## CdZnO2 (space group Pna21), Ag substituting for Cd, 1 in 8
LDA results
total magnetic moment per cell: 1 μ_B
largest local magnetic moment (spin contribution): 0.275 μ_B

## ZnTe, vanadium-on-Zn substitution, V doping level: 6.25%
LDA results
total magnetic moment per cell: 3 μ_B
largest local magnetic moment (spin contribution): 2.354 μ_B

## MnCl2Br2 (space group P-1, No. 2), Re-on-Mn substitution (Re_Mn), on 1 of 6 sublattice sites
r²SCAN results
total magnetic moment per cell: 18 μ_B
largest local magnetic moment (spin contribution): 3.263 μ_B

## Li2OsCl6 (space group R-3), Ni substituting for Li, 1 in 8
HSE06 results
total magnetic moment per cell: 9 μ_B
largest local magnetic moment (spin contribution): 1.647 μ_B